We ran DFT (PBEsol) on the (10-10) face of Ga2PdSr [#166] (9.9 Å film) and found that its mean distance to the nearest neighbour is 2.661 Å, its distance between the film's outermost nuclei is 8.504 Å and its shortest distance between two atoms is 2.458 Å. We ran DFT (r2SCAN) on the (010) face of P3Tc [#62] (6.1 Å film) and found that its mean distance to the nearest neighbour is 2.217 Å, its distance between the film's outermost nuclei is 5.048 Å and its shortest distance between two atoms is 2.165 Å.